## Na2Sc2RuO6 (C2/m)
r²SCAN results
hole mass (at 11° from the normal to the ab plane): 20 m_e
hole mass (along b): 20 m_e

## Tl$_{5}$Se$_{2}$Br (I4/mcm, No. 140)
r2SCAN+rVV10 results
hole mass (in the ab plane): 0.38 m_e
hole mass (along c): 0.16 m_e